Simulation summary

Calculations on an O atom (bonded to 2 In and 1 Zn; 3.44 Å from the defect) at an O vacancy (charge 0; the missing O was bonded to 2 In and 1 Zn; nearest metals Zn at 1.2 Å, In at 1.9 Å, In at 2.1 Å, Zn at 3.2 Å and Zn at 3.4 Å) in amorphous In-Zn oxide (In:Zn = 1:3) with LAK on r2SCAN geometries (remark: such values missed their lab check; a learned potential made the glass) yield a ¹⁷O NMR quadrupolar coupling parameter C_Q of 4.24 MHz. With ωB97X-D3(BJ), we obtain for the reactant complex of the gas-phase oxidative addition RhCp(CO) + HF → RhHCpF(CO) (singlet) a fluorine–hydrogen distance for the bond that the reaction cleaves of 0.93 Å, a fluorine-hydrogen bond order from Mayer analysis for the bond that the reaction breaks of 0.92, a r(Rh–F) for the bond made in the reaction of 2.35 Å, a Mayer bond order of the Rh–F bond formed in the reaction of 0.17, a r(Rh–H) for the bond made in the reaction of 2.60 Å and a Mayer bond order of the Rh–H bond formed in the reaction of 0.00. With r²SCAN, we obtain for an extra Pd atom in hydrogenated amorphous silicon carbonitride (SiCN:H) with 39% H (Fermi level at mid-gap) (remark: not checked against measurements; the glass is a bond-switching model) a preferred charge state of 0.00 e. Calculations on one H2O molecule in amorphous Si4O5N2 (at one cell's bottleneck, in a ring of 7 Si, 3 N and 4 O atoms, centred 2.07 Å from the nearest atom of the undisturbed glass, closest contact H to O 1.73 Å) with r2SCAN+rVV10 (remark: not checked against measurements; a learned potential made the glass; for the intact gas, which may also react with the glass; a lower path may be missing) yield an overall permeation barrier along the optimal minimum-energy path (MEP) through the glass, referenced to the isolated gas species of 0.93 eV, a diffusion activation energy ED (maximum along the most favourable pathway through the glass, measured from the most stable site) of 1.63 eV and a ZPE correction to the permeation barrier of 0.13 eV. With RPBE on rescaled r2SCAN geometries, we obtain for cleavage on the (0001) plane of Y in P63/mmc (cut between atomic planes 2.85 Å apart) (remark: not checked against measurements) a relaxed work of separation W_sep in the 1×1 surface cell (both surfaces combined) of 1.866 J/m^2, an unrelaxed work of separation (both surfaces combined) of 1.879 J/m^2 and a maximum traction under rigid separation (estimated at the r2SCAN peak-traction opening) of 7.12 GPa. Calculations on the etch reaction HfF4(s) + 3 Hdmae(g) → HfF(dmae)3(g) + 3 HF(g) (dmae = 2-dimethylaminoethoxide) of bulk HfF4 in C2/c with HSE06-D3(BJ)//r2SCAN+rVV10 (remark: only r2SCAN+rVV10 has a lab check's verdict) yield an overall reaction energy per atom removed of 2.39 eV. With PBE0-D3(BJ)/SMD//B3LYP-D4, we obtain for the aqueous oxidation of the Si-Si bond of SiF3-SiH2CH3 (a cluster model of carbon-doped silicon) by H2O2 (3 further explicit waters, etchant at 1 mol/L, multistep oxidation) (remark: this method missed its lab check; in ωB97M-V/SMD it lies below a neighboring minimum, so is no barrier from that side) a G(TS1) − G(separated reactants) for Si–O bond formation with H transfer at 25 °C of 35.1 kJ/mol. With r²SCAN, we obtain for a Fe substitutional on Ga (Fe_Ga) in ordered Ga₀.₇₅Al₀.₂₅P in P4̄3m, #215 (an ordered alloy) a nearest-neighbour distance dNN of Fe (neighbour: P), charge 0 of 2.34 Å, a displacement of Fe from the lattice site in charge state 0 of 0.00 Å, a nearest-neighbour distance dNN of Fe (neighbour: P), charge -1 of 2.33 Å, a displacement of Fe from the lattice site in charge state -1 of 0.00 Å, a nearest-neighbour distance dNN of Fe (neighbour: P), charge -2 of 2.28 Å and a displacement of Fe from the lattice site in charge state -2 of 0.00 Å. With r2SCAN molecular dynamics, we obtain for the recoil ejection of H2S from the surface of one-layer MoS₂ bearing 8.6 added H atoms per nm² (kick along the outward normal to the group H2S as a whole, which has 1 S-Mo bond to the surface and whose S lies 0.66 Å below the highest atom, 1.40 nm² cell at 0 K, one trajectory after a recoil of 0.1942 eV) a force pulling the H₂S fragment back toward the surface at 57.99 fs of 0.14 eV/Å, a force pulling the H₂S fragment back toward the surface at 130.59 fs of -0.16 eV/Å, a force pulling the H₂S fragment back toward the surface at 185.59 fs of -0.27 eV/Å, a force pulling the H₂S fragment back toward the surface at 225.19 fs of -0.12 eV/Å, a force pulling the H₂S fragment back toward the surface at 260.39 fs of 0.02 eV/Å and a force pulling the H₂S fragment back toward the surface at 297.79 fs of 0.05 eV/Å. Calculations on subsurface interstitial N under the Sc-terminated ScSi(010) surface (axes c < a < b, 1.7 N atoms/nm², most stable site 2.15 to 4.3 Å deep) with r2SCAN+rVV10 on rescaled rev-vdW-DF2 geometries (remark: the same calculation in rev-vdW-DF2 missed its lab check on pure metals; run without spin, though it may be magnetic; reference state: run without spin, though it may be magnetic) yield an energy relative to the adsorbed state N* of -0.22 eV. Calculations on an O atom (bonded to 3 In at 2.09 to 2.18 Å) in amorphous In-Ga-Zn oxide (In:Ga:Zn = 10:1:1) (defect-free, quenched sample 6) with LAK on r2SCAN geometries (remark: such values missed their lab check; a learned potential made the glass) yield a ¹⁷O NMR quadrupolar coupling parameter C_Q of 2.24 MHz. Calculations on the band of the bend of SiH bonded to three Si (4 modes per cell) beside the reacting site before the step SiH3CH3(g) → SiH3* + CH3* (at two bonded surface atoms (bare Si and bare Si)) on otherwise H-saturated Si(110) surface (1.3 nm² cell) with r2SCAN+rVV10 yield a lower end of the band's harmonic frequency range of 589 1/cm and a highest harmonic frequency in the band of 649 1/cm.